Relaxed structures from a DFT study of interstitial H at the Ga core of the 30° Shockley partial in GaSb (F-43m)

They can include metastable forms and reference structures, such as a clean host or a free molecule. Learned potentials proposed many of the starting structures, and made any amorphous part.

The defect in the dipole's cell (Ga288HSb288, charge +1), relaxed in r2SCAN:
577
Lattice="23.1983 -21.2788 1.0439 21.9976 21.2788 -0.9209 0 0 17.3492" pbc="T T T"
Sb 13.52 10.172 -0.384
Ga 31.075 11.067 -0.313
Sb 18.606 6.636 -0.196
Sb 26.128 6.627 -0.165
Ga 21.116 7.512 -0.162
Ga 28.621 7.508 -0.223
Sb 21.088 10.166 -0.174
Sb 28.592 10.158 -0.226
Ga 16.047 11.045 -0.244
Ga 23.594 11.048 -0.17
Sb 16.081 13.711 -0.212
Ga 26.095 14.589 -0.163
Ga 18.671 3.983 -0.126
Ga 26.195 3.975 -0.108
Sb 23.595 13.703 -0.13
Ga 18.604 14.596 -0.138
Sb 26.123 17.244 -0.083
Ga 23.821 0.435 0.048
Sb 18.668 17.254 -0.048
Ga 21.19 18.155 -0.024
Sb 14.019 -0.484 0.149
Ga 16.461 0.448 0.058
Ga 14.036 -3.146 0.305
Ga 29.038 -3.076 0.277
Sb 31.677 -7.521 0.44
Ga 11.611 -6.828 0.501
Sb 11.628 -4.215 0.51
Sb 9.079 -7.582 0.641
Ga 34.227 -6.712 0.571
Sb 34.421 -4.039 0.805
Ga 6.61 -3.132 0.774
Sb 6.651 -0.454 0.935
Ga 36.934 -3.014 0.995
Ga 4.216 0.479 1.047
Sb 44.602 -0.457 1.183
Ga 42.129 0.45 1.25
Sb 4.568 3.12 1.306
Sb 36.955 -0.371 1.412
Ga 7.123 3.983 1.376
Sb 7.179 6.645 1.48
Ga 37.322 4.06 1.622
Sb 37.356 6.697 1.657
Ga 9.716 7.489 1.694
Sb 12.36 3.042 1.832
Sb 34.838 3.219 1.821
Ga 32.361 7.565 1.796
Sb 32.342 10.203 1.825
Ga 12.266 11.051 1.775
Ga 14.866 3.972 1.949
Sb 14.813 6.631 1.865
Sb 29.886 6.638 1.934
Sb 17.315 10.173 1.939
Sb 10.368 -0.676 2.004
Ga 29.942 3.985 2.002
Sb 22.373 6.626 2.015
Ga 17.33 7.513 1.958
Ga 24.873 7.507 2.005
Sb 24.842 10.159 1.995
Ga 27.34 11.039 1.951
Ga 19.83 11.052 1.992
Sb 19.846 13.71 2.034
Sb 27.332 13.689 1.986
Sb 32.53 -0.422 2.118
Sb 19.94 3.092 2.066
Sb 27.458 3.094 2.063
Ga 22.44 3.973 2.076
Ga 22.356 14.597 2.05
Sb 22.407 17.254 2.14
Ga 24.913 18.152 2.114
Sb 25.122 -0.453 2.208
Ga 20.093 0.443 2.24
Ga 27.607 0.443 2.17
Ga 22.77 -17.265 2.349
Sb 17.608 -0.451 2.288
Ga 12.736 0.435 2.262
Sb 20.266 -18.164 2.382
Sb 22.834 -14.61 2.43
Ga 25.345 -13.727 2.442
Ga 22.827 -6.641 2.44
Sb 22.763 -3.988 2.369
Ga 17.751 -3.103 2.394
Ga 25.261 -3.104 2.374
Ga 17.851 -13.707 2.494
Sb 17.853 -11.058 2.52
Sb 25.367 -11.069 2.474
Ga 20.351 -10.176 2.473
Ga 27.882 -10.193 2.522
Sb 20.327 -7.524 2.456
Sb 27.871 -7.532 2.495
Ga 15.314 -6.662 2.536
Sb 15.271 -4.009 2.482
Sb 30.331 -3.991 2.477
Ga 30.387 -6.653 2.587
Ga 10.338 -3.265 2.615
Ga 32.808 -3.018 2.626
Sb 32.941 -11.109 2.69
Ga 12.85 -10.221 2.661
Sb 12.835 -7.58 2.694
Ga 34.821 0.71 2.671
Sb 35.501 -7.552 2.788
Ga 7.827 -6.714 2.827
Sb 7.842 -4.072 2.888
Ga 38.032 -6.674 2.996
Ga 8.112 0.45 2.994
Sb 38.131 -4.012 3.134
Ga 40.665 -3.124 3.195
Sb 3.053 -0.459 3.221
Ga 0.582 0.456 3.288
Sb 40.901 -0.467 3.407
Ga 38.439 0.408 3.511
Sb 8.433 3.065 3.531
Sb 38.546 3.094 3.734
Ga 36.112 7.561 3.845
Ga 10.999 3.878 3.925
Sb 10.996 6.568 3.896
Ga 33.628 4.172 3.979
Sb 33.591 6.779 3.976
Ga 13.519 7.482 4.014
Sb 13.527 10.158 3.97
Ga 31.093 11.055 4.019
Sb 18.598 6.629 4.144
Ga 28.632 7.52 4.108
Sb 28.598 10.17 4.108
Ga 16.047 11.049 4.1
Sb 16.072 13.716 4.14
Sb 16.15 3.088 4.161
Sb 31.208 3.096 4.151
Ga 18.663 3.973 4.215
Ga 26.198 3.975 4.226
Sb 26.139 6.628 4.169
Ga 21.109 7.509 4.176
Sb 21.088 10.166 4.163
Ga 23.595 11.05 4.167
Sb 23.606 13.708 4.206
Ga 18.596 14.593 4.21
Ga 26.11 14.596 4.173
Ga 31.271 0.417 4.301
Sb 23.709 3.089 4.254
Sb 18.668 17.25 4.321
Sb 26.159 17.255 4.251
Ga 21.181 18.154 4.331
Sb 21.389 -0.45 4.394
Sb 28.803 -0.452 4.384
Ga 16.291 0.443 4.426
Ga 23.871 0.439 4.37
Sb 24.001 -18.16 4.511
Ga 26.523 -17.263 4.527
Ga 21.503 -3.102 4.527
Sb 13.791 -0.478 4.544
Ga 19.03 -17.267 4.571
Sb 19.086 -14.611 4.644
Sb 26.595 -14.606 4.615
Ga 21.586 -13.723 4.607
Sb 21.598 -11.066 4.639
Ga 24.104 -10.184 4.638
Sb 24.085 -7.529 4.618
Ga 26.593 -6.652 4.648
Ga 19.074 -6.645 4.626
Sb 19.015 -3.993 4.56
Sb 26.532 -3.997 4.565
Ga 14.008 -3.127 4.645
Ga 29.033 -3.096 4.609
Ga 29.119 -13.73 4.682
Sb 29.155 -11.065 4.705
Ga 16.605 -10.181 4.7
Sb 16.582 -7.533 4.69
Sb 14.12 -11.085 4.795
Ga 31.681 -10.19 4.83
Sb 31.695 -7.51 4.777
Ga 11.547 -6.652 4.848
Sb 34.257 -3.887 4.8
Ga 34.214 -6.579 4.887
Sb 11.523 -3.983 4.862
Sb 9.073 -7.576 4.978
Ga 6.671 -3.144 5.105
Sb 6.918 -0.478 5.212
Ga 34.903 0.702 5.183
Ga 36.833 -3.069 5.266
Ga 4.419 0.452 5.338
Sb 44.518 -0.457 5.557
Ga 42.044 0.454 5.639
Sb 4.596 3.11 5.633
Sb 37.191 -0.452 5.691
Ga 7.138 3.977 5.695
Sb 7.192 6.642 5.805
Ga 37.347 4.065 5.918
Sb 37.365 6.701 5.991
Ga 9.723 7.493 6.025
Sb 34.876 3.203 6.069
Ga 12.256 11.09 6.098
Sb 12.322 3.022 6.189
Sb 14.803 6.61 6.213
Ga 32.353 7.578 6.178
Sb 32.34 10.213 6.184
Ga 14.848 3.944 6.297
Ga 29.933 3.99 6.295
Sb 22.375 6.627 6.349
Sb 29.879 6.644 6.271
Ga 17.322 7.502 6.298
Ga 24.875 7.506 6.336
Sb 17.313 10.163 6.277
Sb 24.841 10.158 6.331
Ga 19.83 11.043 6.331
Ga 27.339 11.036 6.288
Sb 27.327 13.685 6.329
Sb 32.743 -0.376 6.401
Sb 19.945 3.092 6.401
Sb 27.452 3.092 6.4
Ga 22.443 3.974 6.411
Sb 19.851 13.701 6.37
Ga 22.361 14.594 6.384
Ga 24.928 18.157 6.442
Ga 20.118 0.443 6.535
Ga 27.566 0.44 6.542
Sb 22.424 17.251 6.473
Sb 17.641 -0.456 6.557
Sb 25.09 -0.455 6.571
Sb 20.253 -18.161 6.726
Ga 22.761 -17.263 6.692
Sb 22.758 -3.989 6.71
Ga 17.752 -3.108 6.717
Ga 25.256 -3.106 6.71
Sb 22.829 -14.607 6.77
Ga 17.858 -13.703 6.826
Ga 25.339 -13.718 6.782
Sb 25.368 -11.06 6.81
Ga 20.352 -10.175 6.813
Sb 20.324 -7.523 6.799
Sb 27.882 -7.52 6.83
Ga 22.823 -6.643 6.781
Sb 15.274 -4.013 6.801
Sb 30.369 -3.959 6.801
Ga 12.568 0.418 6.764
Sb 17.855 -11.055 6.861
Ga 27.884 -10.182 6.86
Ga 15.32 -6.665 6.86
Ga 30.399 -6.625 6.91
Ga 32.879 -3.008 6.863
Sb 32.944 -11.104 7.024
Ga 12.85 -10.223 6.961
Sb 12.839 -7.584 6.958
Sb 35.477 -7.507 7.094
Ga 10.308 -3.261 7.141
Ga 7.821 -6.725 7.171
Ga 38.007 -6.652 7.342
Sb 7.819 -4.086 7.262
Sb 38.054 -3.988 7.455
Ga 40.599 -3.112 7.528
Sb 3.111 -0.451 7.482
Ga 7.939 0.477 7.5
Ga 0.637 0.458 7.566
Sb 10.291 -0.669 7.753
Sb 40.775 -0.449 7.798
Ga 38.293 0.491 7.942
Sb 8.395 3.088 7.887
Sb 38.515 3.148 8.083
Sb 10.986 6.577 8.237
Ga 36.11 7.569 8.179
Ga 10.978 3.891 8.274
Ga 33.638 4.017 8.287
Sb 33.626 6.672 8.299
Ga 13.51 7.496 8.346
Sb 13.519 10.176 8.292
Ga 28.619 7.513 8.444
Sb 28.591 10.162 8.445
Ga 16.045 11.051 8.432
Ga 31.075 11.068 8.36
Ga 31.393 0.489 8.535
Sb 16.171 3.083 8.499
Sb 31.172 3.13 8.473
Ga 18.672 3.982 8.549
Sb 18.607 6.635 8.481
Sb 26.127 6.628 8.507
Ga 21.117 7.511 8.513
Sb 21.089 10.166 8.503
Ga 23.595 11.047 8.506
Sb 16.073 13.717 8.464
Sb 23.597 13.702 8.546
Ga 18.598 14.596 8.537
Ga 26.096 14.588 8.513
Sb 23.703 3.087 8.592
Ga 26.194 3.977 8.561
Sb 26.127 17.243 8.595
Sb 18.663 17.254 8.629
Sb 21.334 -0.45 8.743
Sb 28.905 -0.441 8.679
Ga 16.461 0.447 8.733
Ga 23.82 0.436 8.718
Ga 21.187 18.156 8.654
Sb 24.014 -18.16 8.84
Sb 14.019 -0.484 8.824
Ga 19.023 -17.263 8.916
Ga 26.535 -17.264 8.852
Sb 26.601 -14.608 8.942
Ga 21.582 -13.722 8.948
Sb 18.996 -3.989 8.899
Sb 26.543 -3.986 8.894
Ga 21.486 -3.101 8.862
Ga 29.049 -3.09 8.923
Sb 19.081 -14.607 8.984
Ga 29.127 -13.739 9.011
Sb 21.602 -11.066 8.977
Sb 29.156 -11.071 9.038
Ga 16.594 -10.184 9.038
Ga 24.107 -10.182 8.976
Sb 16.566 -7.533 9.031
Sb 24.092 -7.525 8.954
Ga 19.06 -6.643 8.965
Ga 26.599 -6.643 8.979
Ga 14.037 -3.146 8.979
Sb 14.096 -11.062 9.132
Sb 31.69 -7.507 9.106
Sb 34.234 -3.88 9.097
Ga 31.679 -10.187 9.163
Ga 11.611 -6.828 9.176
Ga 34.207 -6.568 9.216
Sb 11.629 -4.215 9.184
Sb 9.08 -7.581 9.315
Ga 6.614 -3.132 9.45
Ga 36.779 -3.032 9.614
Sb 6.653 -0.454 9.611
Ga 4.218 0.48 9.723
Sb 44.601 -0.457 9.858
Ga 42.127 0.45 9.923
Sb 4.569 3.121 9.981
Sb 36.945 -0.387 10.077
Ga 7.124 3.986 10.051
Sb 7.18 6.647 10.154
Ga 37.321 4.063 10.292
Sb 37.356 6.699 10.33
Ga 9.717 7.493 10.367
Ga 12.256 11.088 10.432
Sb 12.361 3.042 10.506
Sb 34.833 3.234 10.488
Sb 14.813 6.632 10.539
Ga 32.36 7.57 10.467
Sb 32.342 10.207 10.499
Ga 14.867 3.972 10.624
Sb 29.883 6.652 10.602
Ga 17.33 7.515 10.633
Sb 17.314 10.175 10.613
Ga 27.342 11.038 10.625
Sb 10.369 -0.676 10.68
Sb 19.941 3.091 10.741
Sb 27.456 3.096 10.732
Ga 22.441 3.973 10.75
Ga 29.933 4.003 10.657
Sb 22.374 6.625 10.69
Ga 24.875 7.506 10.679
Sb 24.844 10.159 10.67
Ga 19.83 11.052 10.668
Sb 19.844 13.711 10.708
Sb 27.334 13.688 10.661
Ga 22.355 14.597 10.725
Sb 32.517 -0.417 10.784
Ga 27.607 0.444 10.825
Sb 22.406 17.253 10.814
Ga 24.913 18.152 10.79
Sb 25.12 -0.451 10.877
Ga 12.737 0.435 10.937
Ga 20.093 0.443 10.914
Ga 22.77 -17.265 11.024
Sb 22.755 -3.988 11.038
Ga 25.249 -3.102 11.031
Sb 17.608 -0.452 10.963
Sb 20.266 -18.165 11.056
Sb 22.834 -14.61 11.104
Ga 25.345 -13.727 11.116
Sb 25.367 -11.068 11.147
Ga 20.351 -10.176 11.147
Sb 20.327 -7.524 11.13
Ga 22.826 -6.642 11.113
Sb 30.336 -3.98 11.134
Ga 17.752 -3.104 11.069
Ga 17.851 -13.705 11.168
Sb 17.853 -11.057 11.195
Ga 27.881 -10.191 11.193
Sb 27.87 -7.531 11.164
Ga 15.314 -6.661 11.21
Ga 30.382 -6.641 11.239
Sb 15.272 -4.008 11.157
Ga 32.836 -3.038 11.156
Ga 12.85 -10.219 11.335
Ga 10.34 -3.265 11.291
Ga 34.815 0.718 11.296
Sb 32.942 -11.104 11.359
Sb 12.835 -7.578 11.368
Sb 35.48 -7.507 11.418
Ga 7.828 -6.715 11.502
Sb 7.845 -4.072 11.564
Ga 38.012 -6.655 11.666
Ga 8.114 0.45 11.669
Sb 38.068 -3.992 11.757
Ga 40.621 -3.123 11.85
Sb 3.053 -0.459 11.895
Ga 0.582 0.456 11.962
Sb 40.893 -0.469 12.077
Ga 38.43 0.402 12.175
Sb 8.434 3.066 12.205
Sb 38.541 3.092 12.404
Ga 36.114 7.565 12.518
Ga 11 3.879 12.599
Ga 33.629 4.185 12.649
Sb 10.996 6.571 12.569
Sb 33.591 6.789 12.649
Sb 13.521 10.173 12.627
Ga 13.517 7.493 12.682
Ga 31.095 11.055 12.696
Sb 16.151 3.088 12.836
Sb 31.196 3.137 12.81
Sb 18.599 6.629 12.817
Sb 26.14 6.629 12.844
Ga 28.633 7.521 12.784
Sb 21.089 10.165 12.837
Sb 28.599 10.17 12.784
Ga 23.596 11.05 12.842
Ga 16.043 11.057 12.77
Sb 16.065 13.726 12.803
Ga 26.111 14.595 12.848
Ga 31.242 0.472 12.925
Sb 23.71 3.089 12.928
Ga 18.665 3.973 12.89
Ga 26.199 3.976 12.898
Ga 21.11 7.509 12.851
Sb 23.606 13.707 12.879
Ga 18.591 14.597 12.881
Sb 26.16 17.254 12.926
Sb 28.793 -0.442 13.049
Ga 23.871 0.44 13.041
Sb 18.646 17.255 12.977
Ga 21.166 18.154 12.997
Sb 21.389 -0.45 13.069
Ga 16.293 0.443 13.102
Sb 24.001 -18.16 13.186
Ga 19.026 -17.268 13.243
Ga 26.523 -17.263 13.201
Sb 19.016 -3.992 13.236
Sb 26.505 -3.999 13.225
Ga 21.504 -3.101 13.202
Ga 28.993 -3.089 13.233
Sb 13.792 -0.478 13.219
Sb 19.085 -14.612 13.317
Sb 26.595 -14.606 13.289
Ga 21.585 -13.724 13.281
Sb 21.597 -11.067 13.313
Ga 24.103 -10.186 13.311
Sb 24.084 -7.53 13.293
Ga 26.592 -6.654 13.317
Ga 19.075 -6.644 13.301
Ga 14.01 -3.127 13.32
Ga 29.119 -13.731 13.355
Sb 29.153 -11.065 13.377
Ga 16.607 -10.179 13.375
Sb 16.583 -7.532 13.365
Sb 31.689 -7.513 13.431
Sb 34.275 -3.894 13.366
Sb 14.121 -11.082 13.469
Ga 31.68 -10.194 13.499
Ga 11.548 -6.652 13.523
Ga 34.203 -6.586 13.541
Sb 11.524 -3.983 13.537
Sb 9.074 -7.576 13.654
Ga 6.672 -3.144 13.779
Ga 34.918 0.727 13.801
Ga 36.836 -3.052 13.931
Sb 6.918 -0.478 13.886
Ga 4.419 0.452 14.012
Sb 44.515 -0.457 14.229
Ga 42.04 0.453 14.308
Sb 4.596 3.109 14.307
Sb 37.185 -0.443 14.366
Ga 7.139 3.977 14.369
Sb 7.191 6.642 14.479
Ga 37.348 4.068 14.588
Sb 34.875 3.21 14.738
Sb 37.366 6.703 14.664
Ga 9.724 7.49 14.698
Ga 12.257 11.083 14.766
Sb 12.322 3.023 14.863
Sb 14.801 6.614 14.881
Sb 29.879 6.646 14.95
Ga 32.354 7.577 14.856
Sb 17.311 10.165 14.946
Sb 32.34 10.212 14.861
Sb 32.716 -0.266 15.037
Ga 14.847 3.947 14.969
Ga 29.931 3.993 14.976
Sb 22.376 6.626 15.025
Ga 17.321 7.503 14.97
Ga 24.876 7.505 15.012
Sb 24.842 10.157 15.006
Ga 19.829 11.045 15.003
Ga 27.34 11.034 14.965
Sb 19.849 13.704 15.04
Sb 27.327 13.683 15.005
Ga 32.627 -2.876 15.098
Sb 19.946 3.092 15.076
Sb 27.451 3.096 15.076
Ga 22.445 3.973 15.086
Ga 22.36 14.595 15.056
Sb 22.417 17.252 15.139
Ga 24.923 18.157 15.112
Sb 17.643 -0.456 15.233
Sb 25.086 -0.455 15.246
Ga 20.12 0.443 15.211
Ga 27.558 0.445 15.21
Sb 20.25 -18.162 15.399
Ga 22.759 -17.264 15.366
Sb 22.827 -14.608 15.444
Sb 22.759 -3.989 15.387
Ga 17.755 -3.108 15.393
Ga 25.256 -3.104 15.387
Ga 12.568 0.418 15.438
Ga 17.858 -13.702 15.5
Ga 25.338 -13.72 15.456
Sb 17.855 -11.054 15.535
Sb 25.366 -11.062 15.485
Ga 20.353 -10.175 15.488
Ga 27.883 -10.188 15.534
Sb 20.325 -7.523 15.474
Sb 27.878 -7.524 15.505
Ga 15.321 -6.665 15.536
Ga 22.825 -6.643 15.456
Sb 15.275 -4.013 15.477
Sb 30.269 -3.983 15.455
Ga 12.85 -10.223 15.637
Sb 12.839 -7.584 15.634
Ga 30.403 -6.654 15.572
Sb 32.943 -11.106 15.696
Sb 35.487 -7.509 15.748
Ga 7.821 -6.726 15.846
Ga 10.308 -3.261 15.815
Sb 7.819 -4.087 15.936
Ga 38.017 -6.654 16.019
Sb 38.058 -3.987 16.119
Ga 40.606 -3.107 16.198
Sb 3.109 -0.452 16.155
Ga 0.635 0.458 16.239
Ga 7.939 0.476 16.175
Sb 10.291 -0.669 16.427
Sb 40.776 -0.446 16.472
H 33.752 -3.397 16.624
Ga 38.296 0.496 16.616
Sb 8.394 3.088 16.562
Sb 38.514 3.152 16.757
Ga 10.977 3.89 16.948
Sb 10.985 6.577 16.911
Ga 36.111 7.566 16.854
Ga 33.645 4.008 16.968
Sb 33.626 6.665 16.977
Ga 13.511 7.494 17.019
Ga 31.368 0.483 17.232
Sb 16.17 3.085 17.171
Sb 31.175 3.127 17.155
Sb 23.704 3.086 17.269
Sb 21.335 -0.45 17.42
Sb 28.886 -0.437 17.357
Sb 24.012 -18.161 17.513
Ga 26.533 -17.266 17.526
Ga 21.49 -3.101 17.541
Ga 19.024 -17.263 17.589
Sb 26.599 -14.61 17.617
Ga 21.583 -13.722 17.622
Sb 24.093 -7.525 17.63
Ga 19.06 -6.643 17.641
Sb 18.999 -3.989 17.575
Sb 26.54 -3.989 17.575
Sb 19.081 -14.607 17.659
Ga 29.126 -13.744 17.686
Sb 21.602 -11.065 17.652
Sb 29.152 -11.076 17.714
Ga 16.594 -10.185 17.713
Ga 24.108 -10.182 17.652
Sb 16.566 -7.534 17.706
Ga 26.602 -6.647 17.658
Sb 14.096 -11.065 17.807
Ga 31.677 -10.203 17.838
